Simulation summary

| formula | symmetry | functional | result |
|---|---|---|---|
| LuMn2Ge2 | Fmmm | PBEsol+DMFT | largest screened d-shell local moment in the paramagnetic phase 2.116 μ_B; largest instantaneous d-shell magnetic moment 2.715 μ_B |
| Ni4Ag4Ge | I4/mmm, No. 139 | MACE-MPA-0 (machine-learned potential) | mean atomic volume 15 Å³ per atom |
| CaO2 | Cmcm | WC | theoretical minimum direct band gap 3.032 eV |
| AgMgSbO4 | I-4, No. 82 | r2SCAN meta-GGA | conduction-band effective mass 0.40 m_0 |